Computed values

M11 predicts that cubic AlIrRuHf (space group No. 216) has a calculated minimum direct band gap of 4.343 eV.

Measurements on unstrained SnO2 (P42/mnm) find a band gap of 3.5 eV (approximate). CAM-B3LYP gives orthorhombic SnO₂ (space group No. 61) (biaxially strained by +0.5% in the (001) plane) (remark: doubtful: this method may have relaxed the cell to another structure than the given one) a calculated minimum direct band gap of 5.426 eV.

DFT-PBEsol predicts that orthorhombic ordered Sn₀.₂₅Ge₀.₁₂₅Si₀.₆₂₅ (space group No. 35) (remark: doubtful: the gap is so narrow that the bands may be crossed or inverted) has a calculated minimum direct band gap of 0.144 eV.

r2SCANh+SOC predicts that Ag8SF6 (space group R-3) (+1.5% biaxial strain in the (10-10) plane, other dimensions held) has a calculated minimum direct band gap of 1.121 eV, an E(ε) − E(0) of 3.077 meV/atom and an average in-plane normal stress (+ tensile, − compressive) of 1.987 GPa.

r2SCAN+D3(BJ) predicts that rhombohedral PtSe₂ (space group No. 166) has a calculated minimum direct band gap of 0.924 eV.

hybrid DFT (HSE06) gives monoclinic HgAg₂GeSSe₃ (space group No. 8) (biaxially strained by +0.5% in the (001) plane) a calculated minimum direct band gap of 0.744 eV.

As measured, Mg0.4Zn0.6O (alloy, wurtzite, P63mc) has an optical gap of 4.35 eV (film, 298 K, direct-gap plot, excitonic edge, barrier layer, optical transmittance). hybrid DFT (HSE06) gives rhombohedral ordered Mg₀.₄Zn₀.₆O (space group No. 160) a calculated minimum direct band gap of 3.000 eV.

AM05 predicts that rhombohedral ordered PbS₀.₄Se₀.₄Te₀.₂ (space group No. 160) (uniaxially strained by -2% along [0001]) has a calculated minimum direct band gap of 0.344 eV.

hybrid DFT (HSE06) gives triclinic CaB₂SiS₆ (space group No. 1) a calculated minimum direct band gap of 3.818 eV.

r2SCAN+rVV10 gives trigonal ZnPb₂I₆ (space group No. 162) a calculated minimum direct band gap of 2.762 eV.

hybrid DFT (HSE06) gives tetragonal CuAg₃Cl₄ (space group No. 121) a calculated minimum direct band gap of 2.181 eV.

When unstrained GaAs (F-43m) is measured, the band gap is 1.42 eV (300 K). MS-B86bl predicts that WZ GaAs (+6.75% [0001]/[112̄0] shear strain) has a calculated minimum direct band gap of 0.353 eV.

hybrid DFT (HSE06) gives rhombohedral SnPb₂Mg₂S₅ (space group No. 160) a calculated minimum direct band gap of 1.227 eV.

DD-RSH-CAM gives cubic TlKCs₂Cl₆ (space group No. 225) a calculated minimum direct band gap of 5.733 eV.

hybrid DFT (HSE06) predicts that rhombohedral AlGa₄BN₆ (space group No. 146) (under 8 GPa pressure) has a calculated minimum direct band gap of 4.358 eV.

hybrid DFT (HSE06) gives tetragonal AlGa₂PAs₂ (space group No. 119) (under 2 GPa pressure) a calculated minimum direct band gap of 2.244 eV.